Q: What does DFT (r2SCAN) give for InSb (F-43m) with S replacing 3.12% of the Sb atoms (4.5×10²⁰ cm⁻³) (periodic array of neutral dopants, at the undoped r2SCAN+rVV10 lattice, site symmetry -43m) (remark: not checked against measurements)?
A: The mean nearest-neighbor distance of S is 2.700 Å, the displacement of S from the lattice site is 0.00 Å and the mean nearest-neighbor distance of the replaced atom in the undoped host is 2.824 Å.

Task: estimate the DFT (r2SCAN) result for GaSb (F-43m) with S on 6.25% of the Sb sites (1.1×10²¹ cm⁻³) (periodic array of neutral dopants, at the undoped r2SCAN+rVV10 lattice, site symmetry -43m) (remark: not checked against measurements).
Answer: mean nearest-neighbor distance of S 2.520 Å, displacement of S from the lattice site 0.00 Å and mean nearest-neighbor distance of the replaced atom in the undoped host 2.643 Å